DFT results

Within AM05, the neutral silicon vacancy (site 8 of 12) in SnGeSi12 (R3m) (56-atom cell, chemical potentials of the pure elements) (remark: doubtful: it includes the strain energy of another functional's geometry) is found to have a defect formation energy of 2.99 eV.
Within HSE06, a neutral Mo vacancy in Mo2Zn9Al3 (P-3m1) (42-atom cell, from the pure elements) (remark: doubtful: it includes the strain energy of another functional's geometry) is found to have a defect formation energy of 3.03 eV.
A neutral scandium-on-silver antisite defect in AgPtSc (P4/nmm) (24-atom cell, chemical potentials of the pure elements) was studied in HSE06 (remark: doubtful: it includes the strain energy of another functional's geometry), where its defect formation energy equals 0.44 eV.
A neutral As-on-Ga antisite (site 1 of 6) in Ga8As5Sb3 (Pmm2) (32-atom cell, from the pure elements) was studied in PBEsol, where its defect formation energy equals 1.66 eV.
A neutral Pd-on-Pt antisite in TaRuPtPd (Pmmm) (32-atom cell, from the pure elements) was studied in PBEsol, where its defect formation energy equals 0.47 eV.
The neutral aluminum vacancy in thallium tetrafluoroaluminate (C2/c) (24-atom cell, chemical potentials of the pure elements) was studied in HSE06 (remark: doubtful: it includes the strain energy of another functional's geometry), where its defect formation energy equals 12.66 eV.
Within vdW-DF3-opt1, the neutral ruthenium vacancy (4-fold site) in InRu3V2 (P4/mmm) (24-atom cell, chemical potentials of the pure elements) (remark: doubtful: it includes the strain energy of another functional's geometry) is found to have a defect formation energy of 1.12 eV.
A neutral C vacancy (site 1 of 5) in Zr2Ta4C5Si (Pm) (24-atom cell, from the pure elements) was studied in optB88-vdW (remark: doubtful: it includes the strain energy of another functional's geometry), where its defect formation energy equals 0.80 eV.
The neutral boron interstitial in Ru2SrP2 (I4/mmm) (25-atom cell, chemical potentials of the pure elements) was studied in r2SCAN-L (remark: doubtful: it includes the strain energy of another functional's geometry), where its defect formation energy equals 1.34 eV.
Within r2SCAN, the neutral phosphorus vacancy in ordered InP0.5As0.5 (P3m1) (36-atom cell, chemical potentials of the pure elements) (remark: doubtful) is found to have a defect formation energy of 2.75 eV.
Within MS-B86bl, neutral interstitial lithium in HgLiRbF6 (P312) (27-atom cell, chemical potentials of the pure elements) (remark: doubtful: it includes the strain energy of another functional's geometry) is found to have a defect formation energy of -5.76 eV.
The neutral oxygen vacancy (2-fold site) in EuSeO3Cl (Pnma) (24-atom cell, chemical potentials of the pure elements) was studied in HSE06 (remark: doubtful: it includes the strain energy of another functional's geometry), where its defect formation energy equals 2.95 eV.
Within SevenNet-0 (machine-learned potential), neutral interstitial nickel in Cr2NiS4 (Fd-3m) (28-atom cell, chemical potentials of the pure elements) is found to have a defect formation energy of 0.28 eV.
The neutral tungsten vacancy in Al2WTi3 (P4/mmm) (24-atom cell, chemical potentials of the pure elements) was studied in SevenNet-l3i5 (machine-learned potential), where its defect formation energy equals 2.32 eV.
Within MACE-MPA-0 (machine-learned potential), a neutral bismuth-on-hafnium antisite defect (site 1 of 2) in Hf4SnC2Bi (P-6m2) (32-atom cell, chemical potentials of the pure elements) is found to have a defect formation energy of 4.17 eV.
Within r2SCAN, neutral interstitial vanadium in VKS2O8 (R-3) (36-atom cell, chemical potentials of the pure elements) is found to have a defect formation energy of 0.66 eV.
Within LDA, the neutral nickel vacancy (site 2 of 3) in Ni6Sb (P4/mmm) (supercell size: 28 atoms, chemical potential limit: Sb-rich) (remark: doubtful: it includes the strain energy of another functional's geometry) is found to have a defect formation energy of 1.87 eV.
A neutral Gd-on-Cu antisite in GdMn4Cu3O12 (Im-3) (40-atom cell, from the pure elements) was studied in PBEsol, where its defect formation energy equals -5.46 eV.
Within MACE-MPA-0 (machine-learned potential), the neutral tellurium vacancy in tellurium trioxide (P6_322) (supercell size: 48 atoms, chemical potential limit: O-rich) is found to have a defect formation energy of 7.25 eV.
A neutral germanium-on-gold antisite defect (next to 1 Au and 2 Ge) in Au3Ba2Ge (Pmm2) (24-atom cell, chemical potentials of the pure elements) was studied in r2SCAN+D3(BJ), where its defect formation energy equals 0.22 eV.
A neutral Si vacancy (next to 1 Nb, 4 Si, 5 Ti and 2 Zr) in ZrNbTi6Si8 (P2/m) (32-atom cell, from the pure elements) was studied in PBEsol, where its defect formation energy equals 2.07 eV.
Within PET-OMat-S (machine-learned potential), a neutral Hf vacancy in a sheet of Hf2SnS6 (36-atom cell, from the pure elements) is found to have a defect formation energy of 6.70 eV.
Within vdW-DF-C09, a neutral Ge-on-Sn antisite (site 3 of 3) in SnGeTe2 (C2) (36-atom cell, from the pure elements) (remark: doubtful: it includes the strain energy of another functional's geometry) is found to have a defect formation energy of 0.50 eV.
Within PBEsol, a neutral Ti vacancy (site 1 of 2) in Cr2Ti2NbN5 (I4mm) (50-atom cell, from the pure elements) (remark: not the ground state) is found to have a defect formation energy of 3.19 eV.
Within PET-OMat-S (machine-learned potential), a neutral Sn vacancy in Ni3InSn2 (P6/mmm) (36-atom cell, from the pure elements) is found to have a defect formation energy of 1.94 eV.
A neutral tellurium-on-zinc antisite defect (next to 4 S) in Zn2Cd3S4Te (Imm2) (30-atom cell, chemical potentials of the pure elements) was studied in PBEsol, where its defect formation energy equals 2.96 eV.
A neutral Cu-on-As antisite in Pd2CuAs (Fm-3m) (32-atom cell, from the pure elements) was studied in HSE06 (remark: doubtful: it includes the strain energy of another functional's geometry), where its defect formation energy equals 0.27 eV.
Within PBEsol, the neutral copper vacancy (7-fold site) in Al2Cu9Sc (C2/m) (36-atom cell, chemical potentials of the pure elements) (remark: doubtful: a label or description may not fit the structure that was computed) is found to have a defect formation energy of 0.41 eV.
Within PET-MAD-S 1.6 (machine-learned potential), a neutral magnesium-on-zirconium antisite defect in ZrMg3 (P4/mmm) (supercell size: 32 atoms, chemical potential limit: Zr-rich) is found to have a defect formation energy of 0.16 eV.
The neutral arsenic vacancy (site 4 of 4) in Al3In4As4Sb3 (Imm2) (28-atom cell, chemical potentials of the pure elements) was studied in PET-MAD-S 1.6+D3(BJ) (machine-learned potential), where its defect formation energy equals 2.73 eV.
Within PBEsol, the neutral oxygen interstitial in Bi2La7SbN2 (I4/mmm) (24-atom cell, chemical potentials of the pure elements) is found to have a defect formation energy of -4.00 eV.
The neutral silver vacancy in In7Ag4Au (Amm2) (24-atom cell, chemical potentials of the pure elements) was studied in PET-MAD-S 1.6 (machine-learned potential), where its defect formation energy equals 0.27 eV.